First-principles data

| Compound | Case | Theory | Remark | ΔG of the reactant complex vs. separated reactants (25 °C) [kJ mol⁻¹] | ΔG$_{TS1}$ vs. isolated reactants (Si–O bond making plus 2 H transfers, T = 25 °C) [kJ mol⁻¹] | ΔG(INT) vs. separated reactants (adduct, 25 °C) [kJ mol⁻¹] | ΔG of the second saddle point relative to separated reactants, Ge-O bond formation, Si-Ge and O-O bond rupture, 2 H transfers, 25 °C [kJ mol⁻¹] | Gibbs energy ΔG of the post-reactive complex relative to the reactants at infinite separation (25 °C) [kJ mol⁻¹] |
|---|---|---|---|---|---|---|---|---|
| the aqueous oxidation of the Si-Ge bond of SiH(GeH3)2-GeH3 (a cluster model of SiGe) by H2O2 with HF | 3 further explicit waters, etchant at 1 mol/L, its parts already together, multistep oxidation | r²SCAN-D4/SMD//B3LYP-D4 | this method missed its lab check | 26.0 | 110.6 | 110.2 | 91.4 | -386.5 |